## gas-phase dissociative electron attachment e⁻ + SiCpCl2 → SiCpCl + Cl⁻
B2GP-PLYP-D3(BJ)//ωB97X-D3(BJ) results
remark: not checked against measurements
reaction threshold energy from thermochemistry at 0 K: -0.98 eV

## the gas-phase dissociative ionization e⁻ + SiCl3(OAc) → SiCl3⁺ + OAc + 2 e⁻
PBE0-D3(BJ)//ωB97X-D3(BJ) results
remark: not checked against measurements
reaction threshold energy from thermochemistry at 0 K: 12.60 eV

## gas-phase dissociative electron attachment e⁻ + SbCl2(NMe2) → SbCl2 + NMe2⁻
CCSD(T)//ωB97X-D3(BJ) results
remark: not checked against measurements
reaction threshold energy from thermochemistry at 0 K: 1.97 eV

## the gas-phase dissociative ionization e⁻ + SnCl3I → SnCl3 + I⁺ + 2 e⁻
CCSD(T)//ωB97X-D3(BJ) results
remark: not checked against measurements
reaction threshold energy from thermochemistry at 0 K: 12.69 eV